DFT results

bare Mo(110) versus α-cristobalite SiO2(101) with 4.9 Cl per nm², initial uptake of Mo(CO)6 with no inhibitor, gas-phase precursor at a pressure of 10 Pa by transition-state theory on r²SCAN+rVV10 (no better than guessing on published processes) (remark: this method missed its lab check on sticking probabilities; first steps on ideal surfaces, not a film's selectivity; this approach missed its lab check on selectivity; uptake on Mo(110) may be too high) => log10 of the uptake rate on Mo(110) over that on chlorinated cristobalite (150 °C) 16.4, log10 of the uptake rate on Mo(110) over that on chlorinated cristobalite (250 °C) 13.8, log10 of the uptake rate on Mo(110) over that on chlorinated cristobalite (350 °C) 12.0